Computed values

crystal & symmetry & system & theory & remark & result \\
\hline
Ti$_{2}$AlN (titanium aluminum nitride) & P6$_{3}$/mmc & F bound to the N vacancy, nearest neighbors of F: 6 Ti & DFT-r2SCAN & not checked against measurements & interstitial F–vacancy binding energy without zero-point correction (positive = attractive) 1.13 eV; ZPE-corrected binding energy of interstitial fluorine to the vacancy (positive for attraction) 1.11 eV \\
VC (vanadium carbide) & Fm$\bar{3}$m & F bound to the C vacancy, F with 6 V and 12 C neighbors & DFT-r2SCAN & not checked against measurements; run without spin, though r2SCAN would give the crystal moments & interstitial F–vacancy binding energy without zero-point correction (positive = attractive) 2.70 eV; ZPE-corrected binding energy of interstitial fluorine to the vacancy (positive for attraction) 2.71 eV \\
Mo$_{2}$C (molybdenum carbide) & Pbcn & F bound to the Mo vacancy, F with 3 Mo and 1 C neighbors & RPBE on rescaled r2SCAN geometries & not checked against measurements & interstitial F–vacancy binding energy without zero-point correction (positive = attractive) 2.36 eV; F–vacancy binding energy (relative to interstitial F, positive for attraction, with r2SCAN ZPE correction) 2.35 eV \\